Computed values

Compound	System	Method	Remark	E(TS) − E(adsorbed state) [eV]	Transition-state energy vs. reactants at infinite separation [eV]
β-Si3N4(0001) with surface densities of 6.0 NH2/nm² and 6.0 NH/nm²	etch step (*N)2(*NH)Si(NH2) + HF(g) + NH3(g) → (*N)(*NH)SiF(NH2) + *NH + NH3(g) (HF breaking the Si-N back bond (to *N), with NH3 as the proton's relay), 1.50 nm² cell	rev-vdW-DF2//r2SCAN+rVV10	r2SCAN+rVV10 missed its lab check on barriers	1.67	0.51